Simulation summary

Task: estimate the r²SCAN result for ordered LaZn2Sn0.5Ge1.5 [P-4m2].
Answer: density of states N(E) averaged over approximately EF ± 0.4 eV 0.373 states/eV per atom

Q: What does WC give for ordered Mo0.5W0.5PO4F [P-1]?
A: The density of states N(E) averaged over approximately EF ± 0.4 eV is 0.397 states/eV per atom, the degree of spin polarisation around EF is 12.61 % and the maximum local spin moment is 2.011 μ_B.

Task: estimate the AM05 result for Ga(Al) in Ti2Cu3Al [P6_3/mmc] (1 in 6).
Answer: density of states N(E) averaged over approximately EF ± 0.4 eV 0.951 states/eV per atom, degree of spin polarisation around EF 17.70 %, total spin moment per cell 15.98 μ_B and maximum local spin moment 0.951 μ_B

Q: What does rVV10 give for Zr(Ta) in 2H-TaSe2 (1 in 8)?
A: The density of states N(E) averaged over approximately EF ± 0.4 eV is 0.635 states/eV per atom.

Task: estimate the r²SCAN result for S(i)^0 in Nb5S2 [P-1] (28-atom cell).
Answer: density of states N(E) averaged over approximately EF ± 0.4 eV 0.637 states/eV per atom

Task: estimate the HSE result for Au(Ni) in Rh3NiZn4 [P4/mmm] (1 in 4).
Answer: density of states N(E) averaged over approximately EF ± 0.4 eV 0.312 states/eV per atom

Q: What does r²SCAN give for Sc(Ir)^0 (site 1 of 3) in Sc6Ir5Pt [Cmmm] (36-atom cell)?
A: The density of states N(E) averaged over approximately EF ± 0.4 eV is 0.430 states/eV per atom.

Q: What does GGA-PBEsol give for SrFeB [P4/nmm]?
A: The density of states N(E) averaged over approximately EF ± 0.4 eV is 0.796 states/eV per atom, the degree of spin polarisation around EF is -29.61 % and the maximum local spin moment is 0.734 μ_B.